DFT results

Ba3Cu6SiGe2 (space group C2/m, #12) / HSE06 hybrid DFT / volume per atom: 22.2 Å^3/atom
gallium aluminum phosphide GaAl2P3 (space group P3m1, #156), +1.6% uniaxial deformation along [0001] / PBEsol+D3(BJ) / volume per atom: 20.3 Å^3/atom